At the rev-vdW-DF2 level, the H-transfer step from adsorbed COH to the Mo(110) surface, COH* → CO* + H* shows a O-H distance in the transition state (breaking bond) of 1.25 Å, a magnitude of the transition state's imaginary frequency (rigid slab) of 1482 cm-1, a net Bader charge on the adsorbate in the transition state of -0.97 e and a zero-point correction to the forward barrier of -0.18 eV. At the rev-vdW-DF2 level, the reaction RuO3(OH)* → RuO4* + H* on Ru(10-11) (remark: the barrier may be far too high, as the path may not begin at the reactant's lowest pose) shows a O-H distance in the transition state (breaking bond) of 1.45 Å, a magnitude of the transition state's imaginary frequency (rigid slab) of 1237 cm-1, a net Bader charge on the adsorbate in the transition state of -2.24 e and a zero-point correction to the forward barrier of -0.23 eV. At the rev-vdW-DF2 level, the H-transfer step from adsorbed CHCOH to the Cu(111) surface, CHCOH* → CHCO* + H* (remark: a much lower path may exist) shows a O-H distance in the transition state (breaking bond) of 1.16 Å, a magnitude of the transition state's imaginary frequency (rigid slab) of 671 cm-1, a net Bader charge on the adsorbate in the transition state of -0.20 e and a zero-point correction to the forward barrier of -0.23 eV. At the rev-vdW-DF2 level, the H2O + F → HF + OH reaction with all species adsorbed on Rh(211) (remark: the saddle is mainly another motion than the bond's breaking) shows a O-H distance in the transition state (breaking bond) of 1.05 Å, a H-F distance in the transition state (forming bond) of 1.40 Å, a magnitude of the transition state's imaginary frequency (rigid slab) of 75 cm-1, a net Bader charge on the adsorbate in the transition state of -0.59 e and a zero-point correction to the forward barrier of 0.00 eV. According to rev-vdW-DF2, H2O_ads + O_ads → 2 OH_ads on the (110) surface of tungsten has a O-H distance in the transition state (breaking bond) of 1.19 Å, a H-O distance in the transition state (forming bond) of 1.23 Å, a magnitude of the transition state's imaginary frequency (rigid slab) of 908 cm-1, a net Bader charge on the adsorbate in the transition state of -1.19 e and a zero-point correction to the forward barrier of -0.10 eV.